| Formula | Symmetry | Case | Theory | Remark | Result | experimental value |
|---|---|---|---|---|---|---|
| Pb4CdSe3Te2 | Cm | - | DFT (r2SCAN) | - | hole mass (harmonic mean over directions) 0.284 m_e | - |
| Si2GeO6 | C222 | (100)-plane biaxial strain: -2% | PBE+D3(BJ) | doubtful | hole mass (harmonic mean over directions) 2.774 m_e | - |
| hexagonal diamond (C) | - | (0001)-plane biaxial strain: -2% | DFT-PBEsol | - | hole mass (harmonic mean over directions) 0.451 m_e; mean in-plane stress, positive in tension -29.27 GPa | unstrained C (diamond, Fd-3m): hole mass = 0.75 m_e (300 K, density-of-states) |
| Ge2Ga2O5 | P-3m1 | - | DFT (LDA) | - | hole mass (harmonic mean over directions) 1.037 m_e | - |
| InAlS3 | R3c | - | GLLB-SC | - | hole mass (harmonic mean over directions) 0.722 m_e | - |
| berlinite AlPO4 | - | (0001)-plane biaxial strain: -1% | DFT-PBE | doubtful | hole mass (harmonic mean over directions) 3.983 m_e | - |
| In3GaSe3S | P3m1 | at 8 GPa | PBE+D3(BJ) | - | hole mass (harmonic mean over directions) 0.326 m_e | - |
| SiO2 | P6322 | (11-20)-plane biaxial strain: -1.5% | DFT (r2SCAN) | - | hole mass (harmonic mean over directions) 2.099 m_e; energy relative to the unstrained cell -1.666 meV/atom; mean in-plane stress, positive in tension -0.224 GPa | - |
| NaOH | Pbcm | - | DFT-PBEsol | doubtful | hole mass (harmonic mean over directions) 1.335 m_e | - |
| Lu2TaNbO8 | P2 | - | SCAN | - | hole mass (harmonic mean over directions) 1.928 m_e | - |
| TiSi3O8 | P-4m2 | in the GeSi3O8 lattice | DFT (r2SCAN) | - | hole mass (harmonic mean over directions) 1.519 m_e | - |
| Mg2SnSiN4 | I-4 | (001)-plane biaxial strain: -3% | vdW-DF-cx | - | hole mass (harmonic mean over directions) 1.311 m_e | - |